Calculated properties

| Compound | Space group | Case | Method | Result | measured |
|---|---|---|---|---|---|
| Ta2MoO6 | P-31m | - | DFT (PBEsol) | average DOS within approximately ±0.2 eV of the Fermi level 0.426 states/eV per atom; near-EF spin polarization -30.77 %; maximum local spin moment 1.980 Bohr magnetons | - |
| intermetallic Co3AuAl4 | P3m1, No. 156 | - | v2-sregTM | average DOS within approximately ±0.2 eV of the Fermi level 0.612 states/eV per atom; near-EF spin polarization -37.92 %; maximum local spin moment 1.631 Bohr magnetons | - |
| LuNi5 | P6/mmm | +3% uniaxial strain along [0001], other dimensions held | DFT (PBEsol) | average DOS within approximately ±0.2 eV of the Fermi level 1.065 states/eV per atom; near-EF spin polarization -26.59 %; maximum local spin moment 0.369 Bohr magnetons; E(ε) − E(0) 11.68 meV atom⁻¹; uniaxial normal stress (compression negative) 9.429 GPa | - |
| intermetallic CaYLi2Pb2 | P-3m1, No. 164 | - | r2SCAN+SOC | average DOS within approximately ±0.2 eV of the Fermi level 0.410 states/eV per atom | - |
| intermetallic TiNi2Al | Fm-3m, No. 225 | - | HSE06 hybrid DFT | average DOS within approximately ±0.2 eV of the Fermi level 0.621 states/eV per atom; mean Fermi velocity ⟨vF⟩ 4.127 10⁵ m/s | - |
| vanadium ruthenium palladium silicide (VRuPdSi3) | Pmm2, No. 25 | - | HSE03 | average DOS within approximately ±0.2 eV of the Fermi level 0.379 states/eV per atom | - |
| B2 USb | - | - | WC | average DOS within approximately ±0.2 eV of the Fermi level 2.294 states/eV per atom; mean Fermi velocity ⟨vF⟩ 1.255 10⁵ m/s; near-EF spin polarization 81.18 %; maximum local spin moment 2.305 Bohr magnetons | USb (NaCl type, Fm-3m): ordered moment 2.8 μB (for U) |
| intermetallic Sr2Pd2Al | Fdd2, No. 43 | -1% isotropic strain within the (001) plane | DFT-LDA | average DOS within approximately ±0.2 eV of the Fermi level 0.546 states/eV per atom | - |